First-principles data

formula & space group & case & method & total carbon spin population [electrons] & total nickel spin population [electrons] & total silicon spin population [electrons] \\
\hline
4H-SiC & P63mc & Ni on Si's site, 4H polytype, charge +1, spin 1/2, on the hexagonal site of Si, about Cs symmetry & r²SCAN on HSE06 geometries & 0.39 & 0.53 & 0.08 \\